First-principles data

[PBEsol (partly with r2SCAN force constants) + Boltzmann transport (3- and 4-phonon and isotope scattering)] carbon [Fd-3m], RTA, 300 K: phonon frequency f_10 at 10% of the accumulated κph = 3.0 THz, phonon frequency f_50 at 50% of the accumulated κph = 13 THz, phonon frequency f_90 at 90% of the accumulated κph = 23 THz
[HSE06 (partly with r2SCAN force constants) + T-matrix and Boltzmann transport] 3C-SiC [F-43m], interstitial Na, charge +1, no free-carrier scattering, 1e20 defects/cm³, 300 K, relaxation-time approximation (remark: the same calculation in r2SCAN missed its lab check on dopants that give free carriers; the defect's scattering is probably a little low; may not be converged in the phonon mesh): phonon frequency f_50 at 50% of the accumulated κph = 3.1 THz, cutoff phonon mean free path for 50% accumulation of κ_lat = 1100 nm
[r2SCAN + T-matrix and Boltzmann transport] corundum (alumina), Ge replacing Al, +1 charge state, 1 × 10²⁰ defects per cm³, at 300 K within the relaxation time approximation, excluding scattering by free carriers (remark: this method missed its lab check on dopants that give free carriers; the defect's scattering is probably a little low): phonon frequency f_50 at 50% of the accumulated κph = 4.5 THz, cutoff phonon mean free path for 50% accumulation of κ_lat = 51 nm
[PBEsol (partly with r2SCAN force constants) + T-matrix and Boltzmann transport] ZB gallium arsenide, Be replacing Ga, -1 charge state, 1 × 10²⁰ defects per cm³, at 300 K within the relaxation time approximation, excluding scattering by free carriers (remark: the same calculation in r2SCAN missed its lab check on dopants that give free carriers; the defect's scattering is probably a little low): phonon frequency f_50 at 50% of the accumulated κph = 1.4 THz, cutoff phonon mean free path for 50% accumulation of κ_lat = 260 nm
[PBEsol (partly with r2SCAN force constants) + T-matrix and Boltzmann transport] β-Si3N4 [P63/m], C on N's site, 2c (on the threefold axis) N site, charge -1, no free-carrier scattering, 1e20 defects/cm³, 300 K, relaxation-time approximation (remark: the same calculation in r2SCAN missed its lab check on dopants that give free carriers; the defect's scattering is probably a little low; the change in the bonds probably reaches beyond the atoms calculated; this method makes the pure crystal's conductivity far too high): phonon frequency f_50 at 50% of the accumulated κph = 4.5 THz, cutoff phonon mean free path for 50% accumulation of κ_lat = 220 nm
[r2SCAN + T-matrix and Boltzmann transport] indium gallium zinc oxide [R3m], H replacing O, 1 × 10²⁰ cm⁻³ defects of charge +1 on oxygen sites surrounded by 1 Ga and 3 Zn, ordered structural model, at 300 K within the RTA, phonon scattering by carriers ignored (remark: this method missed its lab check on dopants that give free carriers; the defect's scattering is probably a little low; the real, disordered material conducts heat much less well): phonon frequency f_50 at 50% of the accumulated κph = 1.4 THz, cutoff phonon mean free path for 50% accumulation of κ_lat = 250 nm